Task: estimate the r2SCAN meta-GGA result for one impact of a neutral 25 eV Xe atom on Cl-terminated Si(100)-(2×1) (one Cl per dimer atom) (0° incidence, line of flight 1.91 Å from Si located 1.2 Å under the top and 0.14 Å from Si located 2.5 Å under the top, surface temperature 0 K, at the frame of greatest force on the projectile) (remark: not checked against measurements; one trajectory, not a mean).
Answer: PE vs. resting slab + distant projectile 9.38 eV